First-principles data

LaPdCuSn2 (P21/m), (010) surface, 11.1 Å film; AM05 (remark: doubtful: it includes the strain energy of another functional's geometry); surface energy: 1.2 J/m2
AgBi2F8 (C2/m), (110) slab, film thickness 7.0 Å; LDA (remark: doubtful: it includes the strain energy of another functional's geometry); surface energy: 0.6 J/m2
Sc5Ag4Zn (P4/mmm), (110) slab, film thickness 4.8 Å; r²SCAN; surface energy: 1.3 J/m2
HfIr2In (I4/mmm), (100) slab, film thickness 6.4 Å; PBEsol; surface energy: 2.2 J/m2
Co6GaAl5 (Cmmm), (010) slab, film thickness 18.0 Å; HSE06 (remark: doubtful: it includes the strain energy of another functional's geometry); surface energy: 2.5 J/m2
Sc5As4S (I4/m), (110) surface, 12.0 Å film; PET-OMat-S (machine-learned potential); surface energy: 1.1 J/m2
PtSbTe (P213), (001) surface, 13.1 Å film; HSE06 (remark: doubtful: it includes the strain energy of another functional's geometry); surface energy: 0.4 J/m2
TiRuAgAl (I-4m2), (100) slab, film thickness 7.5 Å; HSE06 (remark: doubtful: it includes the strain energy of another functional's geometry); surface energy: 1.5 J/m2
Bi2SbTe (R-3m), (11-20) slab, film thickness 11.5 Å; SOGGA (remark: doubtful: it includes the strain energy of another functional's geometry); surface energy: 0.4 J/m2
Sc2ZrAl5 (I4/mmm), (100) slab, film thickness 8.2 Å; r2SCAN+D3(BJ)-ATM+SOC (remark: doubtful: it includes the strain energy of another functional's geometry); surface energy: 1.6 J/m2
Ni4GeSi3 (Pmn21), (100) surface, 8.3 Å film; SevenNet-l3i5 (machine-learned potential); surface energy: 1.6 J/m2
Ir2PtGe4 (C2/m), (001) slab, film thickness 11.3 Å; SOGGA (remark: doubtful: it includes the strain energy of another functional's geometry); surface energy: 1.5 J/m2
TiPd2In (Fm-3m), (110) slab, film thickness 9.0 Å; HSE06 (remark: doubtful: it includes the strain energy of another functional's geometry); surface energy: 1.4 J/m2
B2 UAs, (110) slab, film thickness 7.3 Å; MACE-MPA-0 (machine-learned potential); surface energy: 0.9 J/m2
BaRuZnP (P4/nmm), (100) slab, film thickness 4.0 Å; BEEF-vdW (remark: doubtful: it includes the strain energy of another functional's geometry); surface energy: 1.0 J/m2
Y4Rh2Au (R-3m), (10-11) slab, film thickness 12.4 Å; HSE06 (remark: doubtful: it includes the strain energy of another functional's geometry); surface energy: 1.2 J/m2
SrHF (P4/nmm), (100) slab, film thickness 14.3 Å; PET-MAD-S 1.6 (machine-learned potential); surface energy: 0.6 J/m2
Hf2Te3 (P21/m), (010) surface, 9.7 Å film; r²SCAN; surface energy: 0.7 J/m2
PbSnSe2 (P4/nmm), (100) slab, film thickness 8.5 Å; mBEEF (remark: doubtful: it includes the strain energy of another functional's geometry); surface energy: 0.1 J/m2
LaPdAuGe2 (P4/nmm), (100) slab, film thickness 6.6 Å; PBEsol; surface energy: 1.2 J/m2
Ti3Zn2O (P4132), (001) slab, film thickness 8.4 Å; HSE06 (remark: doubtful: it includes the strain energy of another functional's geometry); surface energy: 2.0 J/m2
PdIn2 (Fm-3m), (111) slab, film thickness 7.3 Å; HISS (remark: doubtful: it includes the strain energy of another functional's geometry); surface energy: 0.9 J/m2
Mg4Sc3Ag (P4/mmm), (110) slab, film thickness 12.3 Å; r2SCAN+SOC (remark: doubtful: it includes the strain energy of another functional's geometry); surface energy: 1.1 J/m2
Ti3AuAl2 (Cmmm), (010) surface, 17.6 Å film; BLYP (remark: doubtful: it includes the strain energy of another functional's geometry); surface energy: 1.3 J/m2
ordered Hf0.2Zr0.4Ti0.4N (Immm), (001) slab, film thickness 15.6 Å; WC (remark: doubtful: it includes the strain energy of another functional's geometry); surface energy: 3.1 J/m2
Nb3Ni2 (I4/mmm), (110) surface, 9.0 Å film; OFR2 (remark: doubtful: it includes the strain energy of another functional's geometry); surface energy: 2.2 J/m2
UMn4P2 (P42/mnm), (100) surface, 10.4 Å film; r²SCAN (remark: doubtful: the cells may be in different spin or electronic states, so their differences needn't come from the stated change); surface energy: 2.5 J/m2
AgBiSTe (P4/nmm), (100) surface, 9.4 Å film; r2SCAN+SOC (remark: doubtful: it includes the strain energy of another functional's geometry); surface energy: 0.1 J/m2
ordered Mg0.75Zn0.25O (P4/nmm), (100) slab, film thickness 7.5 Å; rVV10 (remark: doubtful: it includes the strain energy of another functional's geometry); surface energy: 2.2 J/m2
Sc2AlN3 (P21/m), (100) surface, 16.0 Å film; r2SCAN+D3(BJ); surface energy: 4.2 J/m2
Ru2Ir2Co (R3m), (11-20) slab, film thickness 9.3 Å; SOGGA (remark: doubtful: it includes the strain energy of another functional's geometry); surface energy: 3.4 J/m2
Ca4Mg3 (R-3), (10-10) slab, film thickness 8.6 Å; PET-MAD-S 1.6 (machine-learned potential); surface energy: 0.6 J/m2